Simulation summary

r2SCAN, with the LDA for the positron run on ScNi5 (P6/mmm) finished: defect-free positron lifetime τ_bulk = 119.3 ps
r2SCAN, with the LDA for the positron run on Zr2Ta3Ge4 (P21/c) finished: defect-free positron lifetime τ_bulk = 139 ps